Calculated properties

hydroxylated monoclinic HfO2(001) surface (7.6 bridging OH/nm²), surface Hf atom (bonded to 7 O, and to N of the adsorbate; 1.3 Å below the adsorbate-free surface's top heavy atom) beside intact adsorbed N2H4, surface concentration Γ = 0.95 nm⁻² by HSE06 ΔSCF on r²SCAN+rVV10 geometries (remark: its lab check passed, but had no case like this; less sure for a transition metal in a compound) -> core-level Hf 4f7/2 binding-energy shift (relative to the substrate's own line) 0.24 eV